Simulation summary

Pb2Si3C4Ge (I-4m2) by MACE-MPA-0 (machine-learned potential) (remark: doubtful: it relaxed to a cell whose proportions differ from the given one's by over 8%) -> lowest optical phonon at the zone centre (negative if imaginary) 46.47 cm⁻¹
Hf2MoCu (P4/mmm) by HSE06 -> lowest optical phonon at the zone centre (negative if imaginary) 68.97 cm⁻¹
PbNi5 (No. 65), on the lattice of Ni5Ge by SevenNet-l3i5 (machine-learned potential) -> lowest optical phonon at the zone centre (negative if imaginary) 98.26 cm⁻¹
hexagonal diamond Sn (No. 194), -0.5% biaxial strain in the (0001) plane by MACE-MPA-0 (machine-learned potential) -> lowest optical phonon at the zone centre (negative if imaginary) 36.81 cm⁻¹
Ge5SSe2Te2 (No. 8) by PBEsol -> lowest optical phonon at the zone centre (negative if imaginary) 46.94 cm⁻¹
Ti2InN (R-3m), on the lattice of Hf2InN by r2SCAN -> lowest optical phonon at the zone centre (negative if imaginary) 68.97 cm⁻¹
YSc3Al4Sn4 (Cm) by SevenNet-0 (machine-learned potential) -> lowest optical phonon at the zone centre (negative if imaginary) 59.20 cm⁻¹
M-TaYO4 (No. 15) by r2SCAN -> lowest optical phonon at the zone centre (negative if imaginary) 114.5 cm⁻¹, mean lattice thermal conductivity at 300 K 5.463 W/(m K), mean lattice thermal conductivity at 300 K with a single isotope of each element 5.465 W/(m K)
FeCeGe3 (No. 107) by PET-OMat-S (machine-learned potential) -> lowest optical phonon at the zone centre (negative if imaginary) 98.93 cm⁻¹
Cu2HfAs2 (P-3m1) by HSE06 -> lowest optical phonon at the zone centre (negative if imaginary) 90.23 cm⁻¹
BeTe (F-43m), +2.25% shear strain between [110] and [001] by r2SCAN -> lowest optical phonon at the zone centre (negative if imaginary) 447.2 cm⁻¹, mean electronic relative permittivity 6.885, long-wavelength refractive index (mean over directions) 2.624 [measured: unstrained BeTe (F-43m): refractive index 2.65 (at 589 nm); unstrained BeTe (zinc blende, F-43m): electronic permittivity 7 (298 K, infrared reflection)]
TiWVC3 (P3m1), +0.5% biaxial strain in the (10-10) plane by PET-OMAD-S (machine-learned potential) -> lowest optical phonon at the zone centre (negative if imaginary) 99.84 cm⁻¹
Mg2Zn3Al (R-3m), +0.8% biaxial strain in the (0001) plane by HSE06 -> lowest optical phonon at the zone centre (negative if imaginary) 69.25 cm⁻¹
NiHg (No. 221), -0.75% biaxial strain in the (001) plane by PBEsol -> lowest optical phonon at the zone centre (negative if imaginary) 184.2 cm⁻¹
wolframite TaInO4, +1% biaxial strain in the (001) plane, other dimensions held by HSE12s -> lowest optical phonon at the zone centre (negative if imaginary) 110.4 cm⁻¹
Sc3SiC (No. 221) by BEEF-vdW -> lowest optical phonon at the zone centre (negative if imaginary) 174.0 cm⁻¹